compound & space group & method & hole mass (along a) [m_e] & hole mass (along b) [m_e] & hole mass (along c) [m_e] \\
\hline
zinc vanadium oxide (Zn$_2$VO$_4$) & Imma & r2SCAN+U & 2.3 & 14 & 25 \\